DFT results

WMnC$_2$ (space group P6$_3$/mmc), with the lattice vectors of MnWN$_2$
functional: PBEsol
calculated band gap: 0.0 eV

Au$_3$AlO$_6$ (space group C2/m), uniaxial [010] strain of +1%
functional: HSE06
calculated band gap: 2.3 eV

Cd8S3Se4Te (space group P4/mmm)
functional: PBEsol
calculated band gap: 0.0 eV

Ni$_2$RuInC (space group P4/mmm)
functional: r2SCAN
calculated band gap: 0.0 eV

ZrHf$_2$SiC$_4$ (space group P3m1), ordered, space group P3m1, 30% unlike pairs
functional: GW (G₀W₀@HSE06)
calculated band gap: 1.8 eV

PbZr$_3$O (space group Cmcm)
functional: PBEsol
calculated band gap: 0.0 eV

LaHgGa (space group P63/mmc)
functional: HISS
calculated band gap: 0.0 eV

CuNbO3 (space group R-3)
functional: evGW0@r2SCAN
calculated band gap: 1.9 eV
experiment: CuNbO3 (monoclinic, C2/m): band gap = 2.0 eV

GaPu (space group Pm$\bar{3}$m)
functional: LDA
calculated band gap: 0.0 eV

SrMg2Hg6 (space group Immm), on the lattice of SrMg2Zn6
functional: HSE03
calculated band gap: 0.0 eV

TaCr2B4 (space group Immm)
functional: PBEsol
calculated band gap: 0.0 eV

C26H10F4S4 (space group P21/c), at 2 GPa
functional: HSE06+D3(BJ)
remark: doubtful: the cell isn't fully relaxed
calculated band gap: 2.6 eV